First-principles data

| crystal | symmetry | case | functional | cell volume per atom [A^3/atom] |
|---|---|---|---|---|
| Mg1 O6 Sr1 Ti2 | I-42m | - | rigid-ion Morse (force field) | 11.3 |
| InPbSi | P63/mmc | at 0.5 GPa | LDA | 22.9 |